First-principles data

compound; space group; case; method; density of states within about 0.4 eV of the Fermi energy [states/eV per atom]
TiSn3S5Se3; P1; neutral S vacancy (site 2 of 5), simulation box of 24 atoms; DFT-r2SCAN; 0.133